{"formula": "tetragonal GaAgMg2Se4", "sg": "I-42m, No. 121", "case": "under +3.38% shear between [100] and [001]", "xc": "PBEsol", "E(ε) − E(0) [meV per atom]": 1.965, "shear component of the stress tensor [GPa]": 0.740}
{"formula": "tetragonal CuRhZn2", "sg": "P4mm, No. 99", "xc": "r²SCAN", "product of resistivity and electron mean free path in the ab plane [10⁻¹⁶ Ω m²]": 10.63, "ρ_0 × λ (∥ c) [10⁻¹⁶ Ω m²]": 11.19}
{"formula": "LaYV2O8", "sg": "I-4m2", "xc": "TM", "ΔH_f [eV/atom]": -3.07}
{"formula": "tetragonal Al2CaTe4", "sg": "I422, No. 97", "xc": "r²SCAN", "remark": "without LO-TO splitting", "highest phonon wavenumber at q = 0 (without LO–TO splitting) [cm^-1]": 353}
{"formula": "RbLiSnCl6", "sg": "P312", "case": "at 2 GPa", "xc": "PET-OMat-S (machine-learned potential)", "V/N [A^3/atom]": 27.8}
{"formula": "Rb3O4F", "sg": "I4/mmm", "xc": "SevenNet-l3i5 (machine-learned potential)", "Voigt–Reuss–Hill shear modulus [GPa]": 10.77, "Young's modulus (Voigt–Reuss–Hill average) [GPa]": 27.27, "elastic modulus C11 [GPa]": 36.94, "elastic modulus C12 [GPa]": 16.84, "elastic modulus C13 [GPa]": 8.21, "elastic modulus C33 [GPa]": 35.59}
{"formula": "hexagonal NiYAs", "sg": "P63/mmc, No. 194", "xc": "LDA", "V/N [A^3/atom]": 17.2}
{"formula": "Ag5Pd", "sg": "P-62m", "xc": "r2SCAN+rVV10", "ΔH_f [eV/atom]": -0.04}
{"formula": "hexagonal Zn6Ti2Sc", "sg": "P6/mmm, No. 191", "xc": "LAK", "density of states within about 0.2 eV of the Fermi energy [states/eV per atom]": 0.672}
{"formula": "tetragonal BAl2PAs2", "sg": "I-4m2, No. 119", "xc": "LDA", "calculated energy band gap [eV]": 0.62}
{"formula": "Y2GeO5", "sg": "Cmc21", "case": "-1% biaxial strain in the (001) plane", "xc": "r²SCAN", "lowest q = 0 optical phonon frequency ν_opt (minus sign if imaginary) [cm^-1]": 84.56, "average high-frequency dielectric constant": 3.760, "directionally averaged long-wavelength refractive index": 1.939, "expt.": "unstrained Y2GeO5 (phase not stated): refractive index = 1.848"}
{"formula": "monoclinic Al2AuAg3La2Mg2", "sg": "C2, No. 5", "xc": "SevenNet-0 (machine-learned potential)", "remark": "without LO-TO splitting", "highest phonon wavenumber at q = 0 (without LO–TO splitting) [cm^-1]": 246}
{"formula": "hexagonal B2Cl3I3", "sg": "P-6, No. 174", "case": "at p = 0.5 GPa", "xc": "optPBE-vdW", "remark": "without LO-TO splitting", "highest phonon wavenumber at q = 0 (without LO–TO splitting) [cm^-1]": 885}
{"formula": "rhombohedral SnLa2SrO6", "sg": "R-3, No. 148", "xc": "r2SCAN+rVV10", "average electron effective mass [m0]": 0.53}
{"formula": "tetragonal Al3CoPt2", "sg": "P4/mmm, No. 123", "case": "+1.5% [110] uniaxial strain", "xc": "PET-OMAD-S (machine-learned potential)", "remark": "without LO-TO splitting", "highest phonon wavenumber at q = 0 (without LO–TO splitting) [cm^-1]": 344}
{"formula": "triclinic Hg2Cd2BeTe5", "sg": "P1, No. 1", "xc": "mBJ", "average electron effective mass [m0]": 0.12}
{"formula": "trigonal Hf3SrBa2O9", "sg": "P-3m1, No. 164", "xc": "MACE-MPA-0 (machine-learned potential)", "remark": "without LO-TO splitting", "highest phonon wavenumber at q = 0 (without LO–TO splitting) [cm^-1]": 770}
{"formula": "monoclinic Zn4Mg2TeSSe4", "sg": "C2/m, No. 12", "xc": "PBEsol", "density of states within about 0.4 eV of the Fermi energy [states/eV per atom]": 0.272}
{"formula": "orthorhombic Ir2EuGe2", "sg": "Fmmm, No. 69", "xc": "r²SCAN", "net spin moment [μB per atom]": 1.39}
{"formula": "Cd2Hg2ZnTe5", "sg": "Imm2", "xc": "PBEsol", "Voigt–Reuss–Hill shear modulus [GPa]": 15.41, "Young's modulus (Voigt–Reuss–Hill average) [GPa]": 41.30, "Poisson's ratio (Voigt–Reuss–Hill average)": 0.340, "longitudinal sound speed in the polycrystalline material [km s⁻¹]": 3.083, "transverse elastic wave velocity in the polycrystal [km s⁻¹]": 1.517, "θ_D^el [K]": 158.2}
{"formula": "In2Ga2AsSb2P", "sg": "Pm", "xc": "PBEsol", "ΔH_f [eV/atom]": -0.12}
{"formula": "KTlO2", "sg": "R3m", "xc": "r²SCAN", "ΔH_f [eV/atom]": -1.18}
{"formula": "hexagonal Ag3Ti", "sg": "P63/mmc, No. 194", "case": "biaxially strained by +2% in the (0001) plane", "xc": "HSE03", "calculated energy band gap [eV]": 0.00}
{"formula": "Ti6ZnGa", "sg": "Pm-3", "xc": "PET-OMAD-S (machine-learned potential)", "Voigt–Reuss–Hill shear modulus [GPa]": 57.70, "Young's modulus (Voigt–Reuss–Hill average) [GPa]": 148.0, "elastic modulus C11 [GPa]": 206.7, "elastic modulus C12 [GPa]": 66.89, "elastic modulus C44 [GPa]": 50.73, "Poisson's ratio (Voigt–Reuss–Hill average)": 0.283}
{"formula": "tetragonal GaNi2Ti3", "sg": "P4/mmm, No. 123", "xc": "PET-OMat-S (machine-learned potential)", "bulk modulus [GPa]": 129}
{"formula": "cubic TiC", "case": "+0.75% [001] uniaxial strain", "xc": "GFN1-xTB (tight binding)", "lowest q = 0 optical phonon frequency ν_opt (minus sign if imaginary) [cm^-1]": 356.4}
{"formula": "orthorhombic Ga5PAs3Sb", "sg": "Imm2, No. 44", "xc": "LAK", "m_h* (harmonic average over directions) [m0]": 0.165}
{"formula": "tetragonal InSrN", "sg": "P4/nmm, No. 129", "xc": "HSE06", "lowest q = 0 optical phonon frequency ν_opt (minus sign if imaginary) [cm^-1]": 83.71}
{"formula": "rhombohedral AlAu2Sr", "sg": "R-3m, No. 166", "xc": "PET-MAD-S 1.6 (machine-learned potential)", "ΔH_f [eV/atom]": -0.69}
{"formula": "La2TeS", "sg": "R-3m", "xc": "PBEsol", "lowest q = 0 optical phonon frequency ν_opt (minus sign if imaginary) [cm^-1]": 108.7, "phonon-limited basal-plane resistivity at room temperature [μΩ-cm]": 27.49, "e-ph resistivity at room temperature (I ∥ c) [μΩ-cm]": 120.1, "dimensionless electron–phonon coupling λ_el-ph": 0.177, "electron mean free path at room temperature [nm]": 10.90}
{"formula": "orthorhombic Zn2SeTe", "sg": "Pmn21, No. 31", "xc": "TASK", "m_h* (harmonic average over directions) [m0]": 0.433}
{"formula": "tetragonal AgNa3K4O4", "sg": "I-42m, No. 121", "xc": "r²SCAN", "ρ [g/cm3]": 3.337, "average nearest-neighbour interatomic distance [Å]": 2.470, "cell length a [Å]": 5.585, "cell parameter along the c axis [Å]": 12.67, "average distance d_avg from Na to the 4 nearest atoms [Å]": 2.375, "average distance d_avg from Ag to the 4 nearest atoms [Å]": 2.433}